Calculated properties

At the PBEsol+DMFT level, GaCu₂Mn in Fm3̄m shows a largest paramagnetic-state d-shell local moment at long times of 3.346 Bohr magnetons and a maximum equal-time d-shell moment of 3.517 Bohr magnetons. According to r²SCANh, HfMgN₂ in Fdd2 has an E_onset (α = 10 μm⁻¹) of 4.639 eV, a reflectance R at λ = 589 nm of 15.89 %, a n(589 nm) of 2.325, a k at 589 nm of 0.000, a n(193 nm) of 2.865 and a k at 193 nm of 1.475. According to r²SCAN+SOC, Zn₂Cd₃SeTe₄ in Imm2 has a hole conductivity effective mass (directional harmonic mean) of 0.179 m_e. According to OFR2, SnSr₆GeO₂ in Imm2 has an enthalpy of mixing ΔH_mix from the Imma end members Sr₃GeO and Sr₃SnO of 7.173 meV atom⁻¹.